formula & space group & system & theory & remark & result \\
\hline
InAlS2 & C2 & (100) surface, 15.0 Å film & r2SCAN & doubtful: this method may have relaxed the cell to another structure than the given one & electron affinity 3.82 eV \\
Ba₄Al₅ & P6₃/mmc & La_Ba (10-fold site), 1/16 substitution & r2SCAN & - & substitution energy 0.13 eV \\
Zr4InSiC2 & P-6m2 & (11-20) surface, 8.3 Å film & r²SCAN+D3(BJ) & - & work function 2.90 eV \\
Cd₃Hg₃S₂Se₄ & P1 & - & r2SCAN & - & mean distance from Hg to its 4 nearest neighbours 2.651 Å \\
LaYO₃(101̄1) surface & P6/mmm & 8.1 Å thin film & r2SCAN & - & surface energy 0.77 J/m² \\
ordered Cd₀.₄Hg₀.₂Zn₀.₄S & Cm & - & LDA & - & hole mass (harmonic mean over directions) 0.218 m_e \\
Ca4Au3Sb & I4/mmm & Pt substituting for Au (14-fold site), 1 in 12 & LDA & doubtful & density of states within about 0.4 eV of the Fermi level 0.461 states/eV per atom \\
NbCu2 & P63/mmc & - & PBEsol & - & volume 13.3 Å³ per atom \\